GGA-PBE run on Pd3Ga in Cmcm finished: formation energy from the elements = -0.48 eV atom⁻¹
r2SCAN+U run on Cs₃Co₄O₈ in P4̄, tetragonal finished: formation energy from the elements = -1.30 eV atom⁻¹
r2SCAN+rVV10 run on 1T-niobium(IV) telluride finished: formation energy from the elements = -0.51 eV atom⁻¹
r2SCAN+U run on CsCr₂F₆ in C2/m, monoclinic finished: formation energy from the elements = -3.00 eV atom⁻¹
r2SCAN meta-GGA run on KCuTe₂ in Cccm, orthorhombic finished: formation energy from the elements = -0.54 eV atom⁻¹
GGA-PBE run on LaIrAl4Si2 in P4/mmm finished: formation energy from the elements = -0.65 eV atom⁻¹
r2SCAN+rVV10 run on FrYS₂ in R3̄m, rhombohedral finished: formation energy from the elements = -2.13 eV atom⁻¹
r2SCAN+D4 run on S₄O₇Cl₆ in C2, monoclinic finished: formation energy from the elements = -0.75 eV atom⁻¹
GGA-PBE run on Tl₄PbTe₃ in I4/mcm, tetragonal finished: formation energy from the elements = -0.33 eV atom⁻¹
r2SCAN meta-GGA run on MgZrS₂ in P6₃/mmc, hexagonal finished: formation energy from the elements = -1.66 eV atom⁻¹
GGA-PBE run on Ca₂CrN₃ in P1̄, triclinic finished: formation energy from the elements = -0.99 eV atom⁻¹
r2SCAN+rVV10 run on SrCuTeO₄ in Cc, monoclinic finished: formation energy from the elements = -1.66 eV atom⁻¹
r2SCAN meta-GGA run on SrTaF₇ in P2₁/m, monoclinic finished: formation energy from the elements = -3.83 eV atom⁻¹
r2SCAN meta-GGA run on PtRhO₄ in Cmmm, orthorhombic finished: formation energy from the elements = -0.78 eV atom⁻¹
r2SCAN+rVV10 run on (SCl₂)(POCl₃) in P1̄, triclinic finished: formation energy from the elements = -0.87 eV atom⁻¹
r2SCAN meta-GGA run on Cu₄Sc₂S₅ in Cmc2₁, orthorhombic finished: formation energy from the elements = -1.13 eV atom⁻¹